Computed values

r2SCAN+rVV10 run on bare W(110), reaction AlEt3 → AlEt2* + Et* (AlEt3 = triethylaluminium) at a full inhibitor layer of aniline (bound by aniline → C6H6N* + ½ H2; 2.7 per nm²), 1.48 nm² cell (remark: not checked against measurements; an unconfirmed saddle) finished: energy of the transition state with respect to the separated reactants = 0.91 eV, ΔE‡ (from the adsorbed state) = 2.33 eV, change in transition-state energy on inhibition, inhibited minus uninhibited, most favourable site on each surface = 3.63 eV
optB88-vdW//r2SCAN+rVV10 run on bare Ru(0001), reaction Ru(EtCp)2 → C14H17Ru* + H* (by C-H scission; Ru(EtCp)2 = bis(ethylcyclopentadienyl)ruthenium) at a full inhibitor layer of butylsilane (bound by SiH3(nBu) → SiC4H10* + H2; 6.3 per nm²), less one molecule per cell,, 1.57 nm² cell (remark: not checked against measurements; from a constrained structure, not a true saddle; the reference layer relaxed to a lower form) finished: energy of the transition state with respect to the separated reactants = 4.10 eV, ΔE‡ (from the adsorbed state) = 4.97 eV, change in transition-state energy on inhibition, inhibited minus uninhibited, most favourable site on each surface = 5.78 eV
optB88-vdW//r2SCAN+rVV10 run on bare TiN(100), reaction Y(MeCp)3 → Y(MeCp)2* + MeCp* (Y(MeCp)3 = tris(methylcyclopentadienyl)yttrium) at a full inhibitor layer of butanethiol (bound by BuSH → C4H9S* + ½ H2; 5.6 per nm²), 1.78 nm² cell (remark: not checked against measurements; a structure isn't fully relaxed; a surface atom is drawn up, over an unknown barrier; from a constrained structure, not a true saddle; its electronic state is in doubt; the reference layer relaxed to a lower form) finished: energy of the transition state with respect to the separated reactants = 7.46 eV, ΔE‡ (from the adsorbed state) = 8.22 eV, change in transition-state energy on inhibition, inhibited minus uninhibited, most favourable site on each surface = 8.16 eV
optB88-vdW//r2SCAN+rVV10 run on OH-terminated amorphous HfO2 (6.7 OH nm⁻²), reaction Hf(NMe2)4 → HfC8H24N4(H)* (in which the surface's O-H bond parts, with what it took from the surface in brackets; Hf(NMe2)4 = tetrakis(dimethylamido)hafnium) at a full inhibitor layer of pinacolborane (bound by HBpin + H* → BC6H12O2* + H2; 3.3 per nm²), 1.19 nm² surface unit cell (remark: not checked against measurements; a higher saddle may lie on the way; one patch of a glass that a learned potential made) finished: energy of the transition state with respect to the separated reactants = 2.35 eV, ΔE‡ (from the adsorbed state) = 3.29 eV
r2SCAN+rVV10 run on amorphous SiO2 with 4.1 OH per nm², reaction O-H* + CoCp(CO)2 → O-Co(CO)2* + CpH (CoCp(CO)2 = dicarbonyl(cyclopentadienyl)cobalt) at a full inhibitor layer of acetic acid (bound by AcOH + OH* → C2H3O2* + H2O; 3.4 per nm²), less one molecule per cell,, 1.45 nm² cell (remark: not checked against measurements; one patch of a glass that a learned potential made; the slab has a lower form) finished: energy of the transition state with respect to the separated reactants = 1.49 eV, ΔE‡ (from the adsorbed state) = 2.18 eV, change in transition-state energy on inhibition, inhibited minus uninhibited, most favourable site on each surface = 0.38 eV, reaction energy from the separated reactants to the adsorbed products = 0.63 eV, reaction energy between isolated reactants and isolated products = 1.36 eV
r2SCAN+rVV10 run on bare Cu(111), reaction AlEt3 → C6H14Al* + H* (by C-H scission; AlEt3 = triethylaluminium) at a full inhibitor layer of aniline (bound by aniline → C6H6N* + ½ H2; 5.4 per nm²), 1.48 nm² cell (remark: not checked against measurements; from a constrained structure, not a true saddle) finished: energy of the transition state with respect to the separated reactants = 3.65 eV, ΔE‡ (from the adsorbed state) = 4.19 eV, change in transition-state energy on inhibition, inhibited minus uninhibited, most favourable site on each surface = 4.12 eV
r2SCAN+rVV10 run on clean (0001) facet of Co, reaction Hf(NMe2)4 → Hf(NMe2)3* + NMe2* (Hf(NMe2)4 = tetrakis(dimethylamido)hafnium) at a full inhibitor layer of butylphosphonic acid (bound by BuPO3H2 → PC4H10O3* + ½ H2; 5.4 per nm²), less one molecule per cell,, 1.47 nm² surface unit cell (remark: not checked against measurements; a structure isn't fully relaxed; from a constrained structure, not a true saddle; the inhibitors move aside, over an unknown barrier) finished: energy of the transition state with respect to the separated reactants = 4.28 eV, ΔE‡ (from the adsorbed state) = 4.89 eV
HSE06-D3(BJ)//r2SCAN+rVV10 run on hydroxylated hexagonal La2O3(0001), with 10.0 OH per nm², reaction [C6H5N]H* + Hf(NMe2)4 → [C6H5N]Hf(NMe2)3* + HNMe2 (Hf(NMe2)4 = tetrakis(dimethylamido)hafnium) at a full inhibitor layer of aniline (bound by aniline + OH* → C6H6N* + H2O; 3.3 per nm²), 1.20 nm² cell (remark: not checked against measurements; a higher saddle may lie on the way; an unconfirmed saddle; other bonds change too; the slab has a lower form; the surface has many forms, and lower ones may exist; the true top may be higher) finished: energy of the transition state with respect to the separated reactants = 0.90 eV, ΔE‡ (from the adsorbed state) = 1.75 eV
r2SCAN+rVV10 run on OH-terminated amorphous InGaZnO4 (6.9 OH nm⁻²), reaction MoF6 → MoF5* + F* (with one of the surface's O pulled off it and onto the Mo), 1.16 nm² surface unit cell (remark: this method missed its lab check on barriers; an approximate top, which may be no true saddle; one patch of a glass that a learned potential made; other bonds change too; the saddle covers only part of the step; the saddle may be that of another motion; the slab has a lower form) finished: energy of the transition state with respect to the separated reactants = -2.16 eV
r2SCAN+rVV10 run on amorphous MoO3, OH coverage 4.1 nm⁻² (native MoOx model), reaction O-[C4H12NSi]* + MoCl5 → O-MoCl4* + [C4H12NSi]Cl at a full inhibitor layer of bis(dimethylamino)dimethylsilane (bound by SiMe2(NMe2)2 + H* → SiC4H12N* + C2H7N; 2.0 per nm²), 1.46 nm² surface unit cell (remark: not checked against measurements; one patch of a glass that a learned potential made) finished: energy of the transition state with respect to the separated reactants = -0.03 eV, reaction energy from the separated reactants to the adsorbed products = -0.48 eV, reaction energy between isolated reactants and isolated products = -0.22 eV
r2SCAN+rVV10 run on bare CoSi2(111), ending in a Si-Co-Si trilayer, reaction MoO2Cl2 → MoO2Cl* + Cl* at a full inhibitor layer of (dimethylamino)trimethylsilane (bound by SiMe3(NMe2) → SiC5H14N* + H*; 2.7 per nm²), less one molecule per cell,, 1.10 nm² cell (remark: not checked against measurements; from a constrained structure, not a true saddle) finished: energy of the transition state with respect to the separated reactants = -3.02 eV, change in transition-state energy on inhibition, inhibited minus uninhibited, most favourable site on each surface = 0.27 eV
r2SCAN+rVV10 run on bare WC(0001), ending in W, reaction Ru(tmm)(CO)3 → Ru(tmm)(CO)2* + CO* (Ru(tmm)(CO)3 = tricarbonyl(trimethylenemethane)ruthenium) at a full inhibitor layer of aniline (bound by aniline → C6H6N* + ½ H2; 3.4 per nm²), less one molecule per cell,, 0.88 nm² cell (remark: not checked against measurements; a higher saddle may lie on the way; a spectator ligand has slipped on or left its metal; the layer has a lower form) finished: energy of the transition state with respect to the separated reactants = -1.26 eV, ΔE‡ (from the adsorbed state) = 0.50 eV, change in transition-state energy on inhibition, inhibited minus uninhibited, most favourable site on each surface = 4.66 eV
optB88-vdW//r2SCAN+rVV10 run on amorphous Al2O3 with 7.2 OH per nm², reaction O-[C3H9Si]* + MoO2(acac)2 → O-MoO(acac)2(O[C3H9Si])* (MoO2(acac)2 = bis(acetylacetonato)dioxomolybdenum) at a full inhibitor layer of (dimethylamino)trimethylsilane (bound by SiMe3(NMe2) + H* → SiC3H9* + C2H7N; 2.7 per nm²), less one molecule per cell,, 1.11 nm² cell (remark: not checked against measurements; an unconfirmed saddle; one patch of a glass that a learned potential made; the slab has a lower form) finished: energy of the transition state with respect to the separated reactants = 0.68 eV
rev-vdW-DF2//r2SCAN+rVV10 run on bare Mo(110), reaction [C4H9S]* + InCp → C5H5* + [C4H9S]In (InCp = (cyclopentadienyl)indium) at a full inhibitor layer of butanethiol (bound by BuSH → C4H9S* + ½ H2; 5.9 per nm²), 1.54 nm² cell (remark: not checked against measurements; a higher saddle may lie on the way; an unconfirmed saddle) finished: energy of the transition state with respect to the separated reactants = 2.13 eV, ΔE‡ (from the adsorbed state) = 2.38 eV
rev-vdW-DF2//r2SCAN+rVV10 run on wurtzite-type CoO(0001) surface with a bridging OH coverage of 5.7 nm⁻² (model of the native oxide of Co), reaction O-H* + Ru(EtCp)2 → O-Ru(EtCp)* + EtCpH (Ru(EtCp)2 = bis(ethylcyclopentadienyl)ruthenium) at a full inhibitor layer of (dimethylamino)trimethylsilane (bound by SiMe3(NMe2) + H* → SiC3H9* + C2H7N; 2.8 per nm²), less one molecule per cell,, 1.40 nm² surface unit cell (remark: not checked against measurements; this method nearly closes the oxide's gap) finished: energy of the transition state with respect to the separated reactants = 1.88 eV, ΔE‡ (from the adsorbed state) = 2.71 eV, change in transition-state energy on inhibition, inhibited minus uninhibited, most favourable site on each surface = 0.84 eV, reaction energy from the separated reactants to the adsorbed products = 1.01 eV, reaction energy between isolated reactants and isolated products = 1.10 eV
optB88-vdW//r2SCAN+rVV10 run on amorphous Si3N4 surface with 4.3 NH2 nm⁻² and 4.3 NH nm⁻², reaction N-H* + MoCl5 → N-MoCl4* + HCl at a full inhibitor layer of phenol (bound by phenol → C6H5O* + H*; 1.7 per nm²), less one molecule per cell,, 1.16 nm² surface unit cell (remark: not checked against measurements; its edge-sharing tetrahedra may be unusually reactive; one patch of a glass that a learned potential made; the slab has a lower form) finished: energy of the transition state with respect to the separated reactants = -1.06 eV, change in transition-state energy on inhibition, inhibited minus uninhibited, most favourable site on each surface = -0.04 eV, reaction energy from the separated reactants to the adsorbed products = -1.36 eV, reaction energy between isolated reactants and isolated products = -1.01 eV